atomic O adsorbed on Ru(10-15) precovered with 1.2 dmpd per nm², 1.69 nm² cell, dmpd: 2,4-dimethylpentadienyl by rev-vdW-DF2 -> shortest O–Ru bond length between adsorbate and surface 1.88 Å
CH3OH adsorbed on Al/Ru-terminated RuAl(110) by rev-vdW-DF2 -> shortest O–Ru bond length between adsorbate and surface 2.28 Å, internal C-H bond length of the adsorbate 1.10 Å, internal C-O bond length of the adsorbate 1.44 Å, internal O-H bond length of the adsorbate 0.98 Å